DFT results

Task: estimate the r2SCAN meta-GGA result for trigonal ordered MgBe2S1.5Se1.5 (P3m1, no. 156) (remark: without LO-TO splitting).
Answer: highest Γ-point phonon frequency 630 cm⁻¹

Task: estimate the r2SCAN meta-GGA result for Ba2WO5 (Pnma) (+2% uniaxial strain along [001]).
Answer: strain energy 2.349 meV/atom and uniaxial tensile stress (negative in compression) 2.405 GPa

Task: estimate the DFT (PBEsol) result for tetragonal Ni2CuSn (I4/mmm, no. 139) (remark: without LO-TO splitting).
Answer: highest Γ-point phonon frequency 247 cm⁻¹

Q: What does r2SCAN meta-GGA give for cubic ZrPdNiGe (F-43m, no. 216)?
A: The mass density is 8.916 g cm⁻³, the avg. NN distance rNN is 2.710 angstrom, the a is 6.258 angstrom and the average of the 8 shortest interatomic distances from the Ge site is 2.710 angstrom.